Computed values

According to r2SCAN meta-GGA, a Ga dangling bond (backed by three N) near the interface of Al2O3 on Al0.25Ga0.75N(0001) (0.9 Å into the Al0.25Ga0.75N from interface 1, the Ga face, (0001), of Al0.25Ga0.75N against Al2O3, total charge 0, reaction: Ga-H + HF → Ga-F + H2) (remark: one path at one site in one model; an end point may not be fully relaxed; the products have a lower arrangement; only H's modes are counted, with one too many at the saddle; not checked against measurements) has a ZPE(TS) − ZPE(initial state), H isotope of -0.052 eV, a ΔZPE of the forward barrier for D of -0.037 eV, a ΔZPE‡_rev (H) of 0.003 eV, a ZPE(transition state) − ZPE(final state) for deuterium of 0.002 eV, a ΔZPE of reaction for H of -0.055 eV and a difference in zero-point energy between products and reactants, with deuterium of -0.039 eV.
According to r2SCAN meta-GGA, a normal Zn-O bond near the amorphous SiO₂/amorphous InGaZnO₄ interface (model 2) (0.1 Å into the amorphous SiO2 from interface 1, total charge 0, reaction: Zn-O + H2 → Zn-H + H-O) (remark: one path at one site in one model; may include a change elsewhere in the stack; only H's modes are counted; not checked against measurements) has a ZPE(TS) − ZPE(initial state), H isotope of -0.007 eV, a ΔZPE of the forward barrier for D of -0.005 eV, a ΔZPE‡_rev (H) of -0.138 eV, a ZPE(transition state) − ZPE(final state) for deuterium of -0.098 eV, a ΔZPE of reaction for H of 0.132 eV and a difference in zero-point energy between products and reactants, with deuterium of 0.093 eV.
At the r2SCAN meta-GGA level, a threefold-coordinated Ga with a dangling bond, bonded to two As and one O, near the interface of Al₂O₃ on the Ga-terminated GaAs(001) surface (0.8 Å into the GaAs from interface 1, the upper cation-terminated (001) face of GaAs against Al2O3, total charge 0, reaction: Ga-H + H′2 → Ga-H′ + HH′) (remark: one path at one site in one model; the start was held apart, and is no minimum; a doubtful saddle; no saddle lies above both ends; only H's modes are counted; not checked against measurements) shows a ZPE(TS) − ZPE(initial state), H isotope of 0.000 eV, a ΔZPE of the forward barrier for D of 0.000 eV, a ΔZPE‡_rev (H) of -0.014 eV, a ZPE(transition state) − ZPE(final state) for deuterium of -0.010 eV, a ΔZPE of reaction for H of 0.014 eV and a difference in zero-point energy between products and reactants, with deuterium of 0.010 eV.
According to r2SCAN meta-GGA, the •Si≡O3 defect near the interface of SiO₂ on Si-strained Si₀.₇₅Ge₀.₂₅(001) (3.6 Å into the amorphous SiO2 from interface 2, total charge 0, reaction: Si-F + H2O → Si-OH + HF) (remark: one path at one site in one model; the products have a lower arrangement; only H's modes are counted; not checked against measurements) has a ZPE(TS) − ZPE(initial state), H isotope of -0.143 eV, a ΔZPE of the forward barrier for D of -0.101 eV, a ΔZPE‡_rev (H) of -0.111 eV, a ZPE(transition state) − ZPE(final state) for deuterium of -0.078 eV, a ΔZPE of reaction for H of -0.032 eV and a difference in zero-point energy between products and reactants, with deuterium of -0.023 eV.
At the r2SCAN meta-GGA level, a Si dangling bond (backed by three Si, a centre of the Pb family) near the interface of Si₂N₂O on (001) silicon (0.8 Å into the Si from interface 1, total charge 0, reaction: Si• + H2 → Si-H + H) (remark: one path at one site in one model; the released atom ends up bonded, not free; an end point may not be fully relaxed; more than one step, with one saddle converged; the path dips below its start; the products have a lower arrangement; only H's modes are counted; the same calculation in HSE06 missed its lab check) shows a ZPE(TS) − ZPE(initial state), H isotope of -0.142 eV, a ΔZPE of the forward barrier for D of -0.100 eV, a ΔZPE‡_rev (H) of -0.154 eV, a ZPE(transition state) − ZPE(final state) for deuterium of -0.109 eV, a ΔZPE of reaction for H of 0.012 eV and a difference in zero-point energy between products and reactants, with deuterium of 0.008 eV.
According to r2SCAN meta-GGA, oxygen vacancy near the a-Al₂O₃/a-InGa₃Zn₂O₈ interface (1.1 Å into the amorphous InGa3Zn2O8 from interface 1, total charge 0, reaction: the O vacancy + H2 → 2 H on its cations) (remark: one path at one site in one model; only H's modes are counted; not checked against measurements) has a ZPE(TS) − ZPE(initial state), H isotope of -0.118 eV, a ΔZPE of the forward barrier for D of -0.083 eV, a ΔZPE‡_rev (H) of -0.126 eV, a ZPE(transition state) − ZPE(final state) for deuterium of -0.089 eV, a ΔZPE of reaction for H of 0.008 eV and a difference in zero-point energy between products and reactants, with deuterium of 0.006 eV.
At the r2SCAN meta-GGA level, an O vacancy near the interface of amorphous HfO2 on amorphous In3GaZn2O8 (2.8 Å into the amorphous In3GaZn2O8 from interface 2, total charge 0, reaction: the O vacancy + H2 → 2 H on its cations) (remark: one path at one site in one model; only H's modes are counted; not checked against measurements) shows a ZPE(TS) − ZPE(initial state), H isotope of -0.126 eV, a ΔZPE of the forward barrier for D of -0.089 eV, a ΔZPE‡_rev (H) of -0.054 eV, a ZPE(transition state) − ZPE(final state) for deuterium of -0.038 eV, a ΔZPE of reaction for H of -0.071 eV and a difference in zero-point energy between products and reactants, with deuterium of -0.051 eV.
At the r2SCAN meta-GGA level, a Si dangling bond (three C back bonds) near the interface of SiO₂ with the polar faces of 4H-SiC (0.8 Å into the 4H-SiC from interface 1, the Si face, (0001), of 4H-SiC against SiO2, total charge 0, reaction: Si-H + NH3 → Si-NH2 + H2) (remark: one path at one site in one model; the bonds that change differ from those named; a higher saddle may be missing; only H's modes are counted, with one too many at the saddle; not checked against measurements) shows a ZPE(TS) − ZPE(initial state), H isotope of 0.021 eV, a ΔZPE of the forward barrier for D of 0.015 eV, a ΔZPE‡_rev (H) of 0.226 eV, a ZPE(transition state) − ZPE(final state) for deuterium of 0.160 eV, a ΔZPE of reaction for H of -0.206 eV and a difference in zero-point energy between products and reactants, with deuterium of -0.146 eV.
According to r2SCAN meta-GGA, a near-interface O vacancy in a-Al₂O₃/β-Ga₂O₃(2̄01) (6.0 Å into the β-Ga2O3 from interface 1, total charge +1, reaction: H in the O vacancy → the vacancy + H on a nearby anion) (remark: one path at one site in one model; only H's modes are counted; not checked against measurements) has a ZPE(TS) − ZPE(initial state), H isotope of -0.050 eV, a ΔZPE of the forward barrier for D of -0.035 eV, a ΔZPE‡_rev (H) of -0.167 eV, a ZPE(transition state) − ZPE(final state) for deuterium of -0.118 eV, a ΔZPE of reaction for H of 0.117 eV and a difference in zero-point energy between products and reactants, with deuterium of 0.083 eV.
According to r2SCAN meta-GGA, an O vacancy near the interface of amorphous HfO2 on amorphous InGa3Zn2O8 (1.7 Å into the amorphous InGa3Zn2O8 from interface 2, total charge +2, reaction: H in the O vacancy + H on a nearby anion → the vacancy + H2) (remark: one path at one site in one model; only H's modes are counted; not checked against measurements) has a ZPE(TS) − ZPE(initial state), H isotope of -0.142 eV, a ΔZPE of the forward barrier for D of -0.100 eV, a ΔZPE‡_rev (H) of -0.065 eV, a ZPE(transition state) − ZPE(final state) for deuterium of -0.046 eV, a ΔZPE of reaction for H of -0.077 eV and a difference in zero-point energy between products and reactants, with deuterium of -0.054 eV.
According to r2SCAN meta-GGA, an Al dangling bond (backed by three N) near the interface of Si3N4 on the polar faces of Al0.25Ga0.75N (0.7 Å into the Al0.25Ga0.75N from interface 1, the metal face, (0001), of Al0.25Ga0.75N against Si3N4, total charge 0, reaction: Al• + H2 → Al-H + H) (remark: one path at one site in one model; the H2 is bound to the site; the released atom ends up bonded, not free; only H's modes are counted; not checked against measurements) has a ZPE(TS) − ZPE(initial state), H isotope of -0.041 eV, a ΔZPE of the forward barrier for D of -0.029 eV, a ΔZPE‡_rev (H) of -0.202 eV, a ZPE(transition state) − ZPE(final state) for deuterium of -0.143 eV, a ΔZPE of reaction for H of 0.161 eV and a difference in zero-point energy between products and reactants, with deuterium of 0.114 eV.
At the r2SCAN meta-GGA level, near-interface Si dangling bond (back bonds: 2 N, 1 O) in Si₄O₅N₂ on Si(001) (1.9 Å into the amorphous Si4O5N2 from interface 1, total charge 0, reaction: Si• + H2 → Si-H + H) (remark: one path at one site in one model; only H's modes are counted; not checked against measurements) shows a ZPE(TS) − ZPE(initial state), H isotope of -0.093 eV, a ΔZPE of the forward barrier for D of -0.066 eV, a ΔZPE‡_rev (H) of -0.045 eV, a ZPE(transition state) − ZPE(final state) for deuterium of -0.032 eV, a ΔZPE of reaction for H of -0.048 eV and a difference in zero-point energy between products and reactants, with deuterium of -0.034 eV.
According to r2SCAN meta-GGA, a Si DB with three O nearest neighbours near the Si(001)/SiO₂ interface (model #3) (3.6 Å into the amorphous SiO2 from interface 2, total charge 0, reaction: Si• + HCl → Si-Cl + H) (remark: one path at one site in one model; the released atom ends up bonded, not free; only H's modes are counted, with one too many at the saddle; not checked against measurements) has a ZPE(TS) − ZPE(initial state), H isotope of 0.057 eV, a ΔZPE of the forward barrier for D of 0.040 eV, a ΔZPE‡_rev (H) of -0.052 eV, a ZPE(transition state) − ZPE(final state) for deuterium of -0.037 eV, a ΔZPE of reaction for H of 0.109 eV and a difference in zero-point energy between products and reactants, with deuterium of 0.077 eV.
According to r2SCAN meta-GGA, Si dangling-bond defect backed by Ge, O and Si, one each, near the interface of HfO₂/SiO₂ on Si₀.₇₅Ge₀.₂₅(001) strained to Si (0.6 Å into the Si0.75Ge0.25 from interface 1, the upper (001) face of Si0.75Ge0.25 against SiO2, total charge 0, reaction: Si-H + NH3 → Si-NH2 + H2) (remark: one path at one site in one model; an end point may not be fully relaxed; the products have a lower arrangement; only H's modes are counted; not checked against measurements) has a ZPE(TS) − ZPE(initial state), H isotope of -0.106 eV, a ΔZPE of the forward barrier for D of -0.075 eV, a ΔZPE‡_rev (H) of 0.025 eV, a ZPE(transition state) − ZPE(final state) for deuterium of 0.018 eV, a ΔZPE of reaction for H of -0.132 eV and a difference in zero-point energy between products and reactants, with deuterium of -0.093 eV.
At the r2SCAN meta-GGA level, a missing O atom near the interface of Al₂O₃ on In₀.₅Ga₀.₅As(001) terminated by cations (5.8 Å into the amorphous Al2O3 from interface 1, the upper cation-terminated (001) face of In0.5Ga0.5As against Al2O3, total charge +2, reaction: H in the O vacancy + H on a nearby anion → the vacancy + H2) (remark: one path at one site in one model; only H's modes are counted, with one too many at the saddle; not checked against measurements) shows a ZPE(TS) − ZPE(initial state), H isotope of -0.058 eV, a ΔZPE of the forward barrier for D of -0.041 eV, a ΔZPE‡_rev (H) of -0.013 eV, a ZPE(transition state) − ZPE(final state) for deuterium of -0.009 eV, a ΔZPE of reaction for H of -0.045 eV and a difference in zero-point energy between products and reactants, with deuterium of -0.032 eV.
At the r2SCAN meta-GGA level, a Ge dangling bond back-bonded to three Ge atoms near the GeO₂/Ge(001) interface (1.5 Å into the Ge from interface 2, total charge +1, reaction: Ge-H + H in a bond of the channel → bare Ge + H2) (remark: one path at one site in one model; an end point may not be fully relaxed; more than one step, with one saddle converged; the products have a lower arrangement; only H's modes are counted; not checked against measurements) shows a ZPE(TS) − ZPE(initial state), H isotope of -0.115 eV, a ΔZPE of the forward barrier for D of -0.081 eV, a ΔZPE‡_rev (H) of -0.130 eV, a ZPE(transition state) − ZPE(final state) for deuterium of -0.092 eV, a ΔZPE of reaction for H of 0.015 eV and a difference in zero-point energy between products and reactants, with deuterium of 0.011 eV.
At the r2SCAN meta-GGA level, regular O atom near the a-HfO₂/a-In₂O₃ interface (0.5 Å into the amorphous In2O3 from interface 2, total charge +1, reaction: O-H → H on another O, sought towards the channel's middle) (remark: one path at one site in one model; the products have a lower arrangement; only H's modes are counted; not checked against measurements) shows a ZPE(TS) − ZPE(initial state), H isotope of -0.140 eV, a ΔZPE of the forward barrier for D of -0.099 eV, a ΔZPE‡_rev (H) of -0.135 eV, a ZPE(transition state) − ZPE(final state) for deuterium of -0.095 eV, a ΔZPE of reaction for H of -0.005 eV and a difference in zero-point energy between products and reactants, with deuterium of -0.004 eV.
According to r2SCAN meta-GGA, a Si dangling bond (backed by one Ge, one O and one Si) near the interface of SiO2 on Si0.5Ge0.5(001) strained to Si (0.7 Å into the Si0.5Ge0.5 from interface 2, total charge 0, reaction: Si• + H2O → Si-OH + H) (remark: one path at one site in one model; the released atom ends up bonded, not free; only H's modes are counted, with one too many at the saddle; not checked against measurements) has a ZPE(TS) − ZPE(initial state), H isotope of -0.003 eV, a ΔZPE of the forward barrier for D of -0.002 eV, a ΔZPE‡_rev (H) of 0.129 eV, a ZPE(transition state) − ZPE(final state) for deuterium of 0.091 eV, a ΔZPE of reaction for H of -0.132 eV and a difference in zero-point energy between products and reactants, with deuterium of -0.093 eV.
According to r2SCAN meta-GGA, an N dangling bond (backed by two Si) near the interface of Si3N4 on the polar faces of GaN (5.5 Å into the amorphous Si3N4 from interface 1, the Ga face, (0001), of GaN against Si3N4, total charge 0, reaction: N• + H2 → N-H + H) (remark: one path at one site in one model; the released atom ends up bonded, not free; the start is hardly a minimum; only H's modes are counted; not checked against measurements) has a ZPE(TS) − ZPE(initial state), H isotope of -0.072 eV, a ΔZPE of the forward barrier for D of -0.051 eV, a ΔZPE‡_rev (H) of -0.068 eV, a ZPE(transition state) − ZPE(final state) for deuterium of -0.048 eV, a ΔZPE of reaction for H of -0.004 eV and a difference in zero-point energy between products and reactants, with deuterium of -0.003 eV.
At the r2SCAN meta-GGA level, oxygen vacancy near the a-HfO₂/a-InGaZn₄O₇ interface (6.6 Å into the amorphous InGaZn4O7 from interface 2, total charge +2, reaction: H in the O vacancy + H on a nearby anion → the vacancy + H2) (remark: one path at one site in one model; only H's modes are counted; not checked against measurements) shows a ZPE(TS) − ZPE(initial state), H isotope of -0.104 eV, a ΔZPE of the forward barrier for D of -0.073 eV, a ΔZPE‡_rev (H) of 0.027 eV, a ZPE(transition state) − ZPE(final state) for deuterium of 0.019 eV, a ΔZPE of reaction for H of -0.131 eV and a difference in zero-point energy between products and reactants, with deuterium of -0.093 eV.
According to r2SCAN meta-GGA, an O vacancy near the interface of amorphous HfO2 on amorphous InGaZnO4 (0.7 Å into the amorphous HfO2 from interface 2, total charge 0, reaction: the O vacancy + H2 → 2 H on its cations) (remark: one path at one site in one model; a lower spin state wasn't relaxed; only H's modes are counted; not checked against measurements) has a ZPE(TS) − ZPE(initial state), H isotope of -0.161 eV, a ΔZPE of the forward barrier for D of -0.114 eV, a ΔZPE‡_rev (H) of -0.140 eV, a ZPE(transition state) − ZPE(final state) for deuterium of -0.099 eV, a ΔZPE of reaction for H of -0.021 eV and a difference in zero-point energy between products and reactants, with deuterium of -0.015 eV.
According to r2SCAN meta-GGA, regular Al-O bonding site near the all-amorphous interface of ZrO₂ on Al₂O₃ (1.0 Å into the amorphous Al2O3 from interface 1, total charge 0, reaction: Al-O + H2 → Al-H + H-O) (remark: one path at one site in one model; only H's modes are counted, with one too many at the saddle; not checked against measurements) has a ZPE(TS) − ZPE(initial state), H isotope of -0.033 eV, a ΔZPE of the forward barrier for D of -0.023 eV, a ΔZPE‡_rev (H) of -0.041 eV, a ZPE(transition state) − ZPE(final state) for deuterium of -0.029 eV, a ΔZPE of reaction for H of 0.008 eV and a difference in zero-point energy between products and reactants, with deuterium of 0.006 eV.
At the r2SCAN meta-GGA level, Si dangling bond with two Si and one O back bonds near the interface of Si(001) with a HfO₂/SiO₂ stack (0.5 Å into the Si from interface 4, the lower (001) face of Si against SiO2, total charge 0, reaction: Si-H → bare Si + H on a nearby anion) (remark: one path at one site in one model; the end is hardly a minimum; the products have a lower arrangement; only H's modes are counted, with one too many at the saddle; the same calculation in HSE06 missed its lab check) shows a ZPE(TS) − ZPE(initial state), H isotope of -0.025 eV, a ΔZPE of the forward barrier for D of -0.017 eV, a ΔZPE‡_rev (H) of -0.051 eV, a ZPE(transition state) − ZPE(final state) for deuterium of -0.036 eV, a ΔZPE of reaction for H of 0.027 eV and a difference in zero-point energy between products and reactants, with deuterium of 0.019 eV.
At the r2SCAN meta-GGA level, oxygen vacancy near the a-HfO₂/a-Al₂O₃ interface (0.9 Å into the amorphous HfO2 from interface 1, total charge +1, reaction: H in the O vacancy → the vacancy + H on a nearby anion) (remark: one path at one site in one model; an end point may not be fully relaxed; only H's modes are counted, with one too many at the saddle; not checked against measurements) shows a ZPE(TS) − ZPE(initial state), H isotope of 0.014 eV, a ΔZPE of the forward barrier for D of 0.010 eV, a ΔZPE‡_rev (H) of -0.079 eV, a ZPE(transition state) − ZPE(final state) for deuterium of -0.056 eV, a ΔZPE of reaction for H of 0.093 eV and a difference in zero-point energy between products and reactants, with deuterium of 0.066 eV.